Q: What does HSE06 give for a B-on-Ga substitution in wurtzite gallium(III) nitride [P6₃mc, hexagonal] (charge +1, spin 1/2, about C3v symmetry, nucleus: Ga with 4 N at 1.93 to 1.94 Å, 1.93 Å from the atom with the most spin, mean of 3 alike)?
A: The e²qQ/h for ⁶⁹Ga is 12.7 MHz, the asymmetry of the EFG tensor is 0.04, the spin density integrated over the atom's Voronoi cell is -0.005 electrons, the spin-up minus spin-down s occupation in the atom's PAW sphere is -0.006 electrons, the local p-channel spin population (PAW-sphere projection) is -0.011 electrons and the atomic d spin population ρd (PAW sphere) is 0.009 electrons.

Task: estimate the HSE06 result for an O vacancy adjacent to a C-on-O substitution in β-gallia [C2/m, monoclinic] (charge +1, spin 1/2, on the O site with 3 Ga at a mean 1.91 Å and the O site with 4 Ga at a mean 2.01 Å, about Cs symmetry, nucleus: Ga with 4 O at 1.82 to 1.86 Å, 4.47 Å from the atom with the most spin, mean of 2 alike) (remark: this charge is never the stable one).
Answer: e²qQ/h for ⁶⁹Ga 16.4 MHz, asymmetry of the EFG tensor 0.68, spin density integrated over the atom's Voronoi cell 0.003 electrons, spin-up minus spin-down s occupation in the atom's PAW sphere 0.001 electrons and local p-channel spin population (PAW-sphere projection) 0.002 electrons